r²SCAN+rVV10 gives OsPS (P2<sub>1</sub>/c, No. 14) an elastic shear modulus of 147 GPa and a tensile modulus of 358 GPa.
r²SCAN+rVV10 predicts that K6O2Se (P-31m) has a volume of 31.3 A^3/atom.
DFT (PBEsol) predicts that LaScPd<sub>2</sub>Bi<sub>2</sub> (R3m, No. 160) has a volume of 24.4 A^3/atom.
DFT (r2SCAN) gives NdNi2Sb2 (I4/mmm) a mean interband contribution to Im ε between 800 and 2500 nm of 26.6, a spectrally averaged (700–1350 nm) volume-normalised absorption of a small nanosphere in water of 6.0 μm² per μm³ and a spectrally averaged (400–700 nm) volume-normalised absorption of a small nanosphere in water of 18.6 μm² per μm³.
strained cells' levels (r²SCAN, without spin-orbit coupling) gives zinc-blende GaSb (F-43m, No. 216) (temperature: 600, bands: hse06, carriers: electrons, doping: 19) an electron deformation potential of 7.9 eV.
a fit to the RPA's screening (on r²SCAN's bands) predicts that Cs<sub>2</sub>WO<sub>4</sub> (C2/m, No. 12) has an inverse screening radius of 1.29 Å⁻¹.
the Boltzmann equation for a metal (on r²SCAN's electron-phonon coupling, with PBEsol's spin-orbit correction) predicts that BiHf<sub>4</sub>S<sub>3</sub> (P-6m2, No. 187) (spin-orbit: if heavy) has a phonon contribution to the electrical resistivity at 300 K of 62.38 micro-ohm cm, a lowest principal value of ρ<sub>e</sub>-ph at 300 K from r2SCAN with any correction for spin-orbit interaction of 45.08 micro-ohm cm, a maximum-to-minimum directional resistivity ratio from r2SCAN with any spin-orbit coupling correction of 5.95, an electronic mean free path ℓ at T = 300 K from r²SCAN, with any spin–orbit coupling correction included of 6.2 nm, a Drude relaxation time at 300 K (r2SCAN, with any spin-orbit correction) of 10.3 fs and a line resistivity at 8 nm linewidth and 300 K (square cross-section, r2SCAN with any spin-orbit coupling correction) of 66.6 micro-ohm cm.
r²SCAN+rVV10 gives Cs<sub>2</sub>PtTe<sub>4</sub>Se<sub>12</sub> (P-4b2, No. 117) a calculated VBM–CBM gap of 0.77 eV.
r²SCAN+rVV10 gives CdZnInOF5 (No. 29) a splitting between the lowest and next conduction bands at the conduction band minimum of 1.03 eV, a minimum energy spacing between the highest and second-highest valence bands near the band edge of 0.00 eV, a hole effective mass in the lightest direction of 0.57 m_e, an energy separation between the VBM and the opposite-spin valence band edge of 0.00 eV and a vertical energy spacing from the valence band edge to the next band below of 0.00 eV.
r²SCANh predicts that ordered Rb<sub>0.5</sub>K<sub>0.5</sub>HgSbTe<sub>2.5</sub>Se<sub>0.5</sub> (Pmn2<sub>1</sub>, No. 31) has a calculated minimum direct energy gap of 1.52 eV, a D<sub>calc</sub> of 5.34 g/cc and a signed distance to the hull of all other phases (positive above) of 16 meV per atom.
rev-vdW-DF2 predicts that Pd2Cd (R-3m) has a D<sub>calc</sub> of 11.02 g/cc and a D(E<sub>F</sub>) of 0.436 per eV per atom.
DFT (r2SCAN) gives LiZrAlC<sub>2</sub> (P2/m, No. 10) a D<sub>calc</sub> of 4.38 g/cc, a signed distance to the hull of all other phases (positive above) of 150 meV per atom, a cohesive energy E<sub>c</sub> of 5.61 eV/atom and a D(E<sub>F</sub>) of 0.06 per eV per atom.
r²SCANh predicts that Cs<sub>7</sub>Li<sub>4</sub>TlTa<sub>4</sub>O<sub>16</sub> (P1, No. 1) has a calculated VBM–CBM gap of 4.84 eV.
r²SCAN, intrinsic part, bands filled at 300 K predicts that Pt<sub>7</sub>Al<sub>3</sub>O<sub>6</sub> (P-3m1, No. 164) has a collinear spin Hall conductivity from r2SCAN with spins parallel to the spin current of 650 ħ/e S/cm and a spin-Hall conductivity (SHC) at the r²SCAN level of 569 ħ/e S/cm.
a learned potential, on a structure that the potential relaxed and DFT didn't gives BaBi<sub>3</sub>O (P-3m1, No. 164) a mean atomic volume of the structure optimised with a machine-learned potential and not with DFT of 32.09 A^3/atom, a ΔE<sub>f</sub> with both energy and relaxation from an ML potential instead of DFT of -1.044 eV/atom and an energy relative to competing phases from a machine-learning potential, on a geometry optimized with the potential but not with DFT of 105 meV per atom.
DFT (r2SCAN) gives CaGe<sub>3</sub>Si<sub>4</sub> (P-3m1, No. 164) a formation enthalpy of -0.17 eV/atom.
hybrid DFT (HSE06) gives BeGa<sub>2</sub>O<sub>4</sub> (I-4, No. 82) a calculated VBM–CBM gap of 4.72 eV.
hybrid DFT (HSE06) predicts that Ag<sub>2</sub>NiGa<sub>2</sub>Te<sub>5</sub> (C2, No. 5) has a volume of 30.0 A^3/atom.
r²SCAN+rVV10 predicts that alpha-MnTe has a D<sub>calc</sub> of 6.31 g/cc, a signed distance to the hull of all other phases (positive above) of 12 meV per atom and a cohesive energy E<sub>c</sub> of 3.54 eV/atom. As measured, it has a density of 6.08 g/cm³ (α, NiAs type, 293 K, X-ray unit cell volume) and a cohesive energy of 585 kJ/mol, or 3.03 eV per atom (heats of formation).
DFT (r2SCAN) predicts that Mg4As2O (Fd-3m) has a volume of 19.6 A^3/atom.
an independent-particle absorption spectrum (r²SCAN, shifted to G0W0's gap) predicts that Mg<sub>5</sub>Zn<sub>2</sub>Se<sub>7</sub> (P3m1, No. 156) has a calculated energy of the absorption threshold above the fundamental gap of 1.11 eV, a birefringence at 589 nm of 0.153 and a refractive index at 589 nm of 2.51.
DFT (r2SCAN) predicts that the (10-17) surface of Sc4TiTaMo4C10 (P-3m1) has a surface energy σ of 1.83 J m-2.
r²SCAN+U+rVV10 predicts that CrVO<sub>2</sub>(OH)<sub>2</sub> (C2/m, No. 12) has a B<sub>0</sub> of 131 GPa.
DFT (r2SCAN) gives LaOSe (P21/c) a D<sub>calc</sub> of 5.90 g/cc, a signed distance to the hull of all other phases (positive above) of 89 meV per atom and a cohesive energy E<sub>c</sub> of 5.88 eV/atom.